Calculated properties

3C-silicon carbide in F-43m, N_C–V_Si center, 3C polytype, charge 0, spin 3/2, about C3v symmetry, nucleus: C with 4 Si at 1.88 to 1.90 Å, 2.91 Å from the atom with the most spin, mean of 3 alike; DD-PBE0 on HSE06 geometries (remark: a state with opposed spins is lower; not HSE06's ground state); isotropic ¹³C hyperfine coupling a: 5.97 MHz; axial ¹³C hyperfine coupling b (A∥ = a + 2b): 1.69 MHz; net spin on the atom (in its Voronoi cell): 0.045 electrons